HSE06 gives tetragonal LaAsO₄ (I4₁/amd, no. 141) a bulk modulus of 114 GPa. r2SCAN gives orthorhombic V₃CAs (Cmcm, no. 63) a bulk modulus of 201 GPa. MACE-MPA-0+D3(BJ) (machine-learned potential) predicts that gray Se has a bulk modulus of 21 GPa. As measured, Se (P3121) has a bulk modulus of 9 GPa. EAM (force field) predicts that triclinic Ag₁₂PtNi (P1̄, no. 2) has a bulk modulus of 109 GPa. HSE06 predicts that cubic PdNb₃ (Pm3̄n, no. 223) has a bulk modulus of 203 GPa. MACE-MPA-0 (machine-learned potential) predicts that tetragonal CuAgPS₄ (I4̄, no. 82) has a bulk modulus of 29 GPa. PBEsol gives monoclinic TaCrMg₂N₄ (P2/m, no. 10) a bulk modulus of 213 GPa. r2SCAN gives tetragonal Ni₂PdLu₃ (P4/mmm, no. 123) (constrained to the Sc₃PdNi₂ lattice) a bulk modulus of 167 GPa. PET-MAD-S 1.6+D3(BJ) (machine-learned potential) predicts that MgHg3SeTe3 (R3m) has a bulk modulus of 43 GPa. MACE-MPA-0 (machine-learned potential) gives tetragonal InCuSiTe₄ (I4̄, no. 82) a bulk modulus of 28 GPa. MACE-MPA-0 (machine-learned potential) gives tetragonal Pt₉Pd₂Mn (P4/mmm, no. 123) a bulk modulus of 230 GPa. MACE-MPA-0 (machine-learned potential) predicts that trigonal Sn₃Ga₃Cu₄ (P3m1, no. 156) has a bulk modulus of 64 GPa.